Simulation summary

1. MgGeN2 (P3m1), +0.75% biaxial strain in the (0001) plane: PBEsol strain component in the direction normal to (0001) -0.364 %
2. GaAlP2 (R3m): PBEsol mass density 3.245 g/cm^3, average nearest-neighbor distance ⟨dNN⟩ 2.361 Å, a-axis length 3.858 Å, c 18.90 Å, average of the 4 shortest interatomic distances from the Ga site 2.361 Å
3. face-centered cubic Au, (001) in-plane biaxial strain of -2%: PBEsol mass density 19.39 g/cm^3, average nearest-neighbor distance ⟨dNN⟩ 2.829 Å, distance from gold to the closest atom in its first coordination shell 2.829 Å, maximum first-shell Au–neighbour separation r_max 2.906 Å, strain component in the direction normal to (001) 3.298 % [experiment: unstrained Au (ccp, Fm-3m): density 19.32 g/cm³ (293 K)]
4. B2 CuPd, (110) in-plane biaxial strain of -1.5%: PBEsol mass density 11.06 g/cm^3, average nearest-neighbor distance ⟨dNN⟩ 2.526 Å, distance from copper to the closest atom in its first coordination shell 2.526 Å, maximum first-shell Cu–neighbour separation r_max 2.574 Å, strain component in the direction normal to (110) 1.274 %
5. ScInN2 (P3m1), +3.6% biaxial strain in the (0001) plane: MACE-MPA-0 (machine-learned potential) strain energy 21.83 meV/atom, half-trace of the in-plane stress tensor (compression negative) -6.398 GPa
6. fluorite CdF2 (Fm-3m), at 12 GPa: PBEsol a-axis length 5.240 Å, mass density 6.943 g/cm^3, average nearest-neighbor distance ⟨dNN⟩ 2.269 Å, distance from cadmium to the closest atom in its first coordination shell 2.269 Å, maximum first-shell Cd–neighbour separation r_max 2.269 Å, dilatation ΔV/V -8.418 % [experiment: CdF2 (Fm-3m) at ambient pressure: density 6.382 g/cm³ (293 K); CdF2 (fluorite, Fm-3m) at ambient pressure: a = 5.411 Å]
7. ordered Zr₀.₂₅Ti₀.₇₅O₂ (C222, no. 21): rigid-ion Morse (force field) V/N 12.1 Å³/atom
8. BN (Fmm2, no. 42), at p = 4 GPa: GFN1-xTB (tight binding) hole effective mass (harmonic mean over directions) 1.442 m₀